First-principles data

With PBE, we obtain for trigonal AgGaSeTe (P3m1, no. 156) an energy of formation of -0.16 eV per atom. With r2SCAN+D3(BJ), we obtain for an ultrathin sheet of monoclinic indium monoselenide (N = 2 layers) a mean distance to the nearest neighbour of 2.660 Å, a height between the outermost atoms of 8.124 Å and a mean spacing of the layers of 4.847 Å.